Simulation summary

compound; symmetry; functional; remark; enthalpy of mixing ΔH_mix from the P4/mmm end members Ba2TiSnO6 and Sr2TiSnO6 [meV/atom]
BaO6SnSrTi; Pmmm; DFT (PBE); doubtful: the cell and its end members may not have kept one structure; 2.691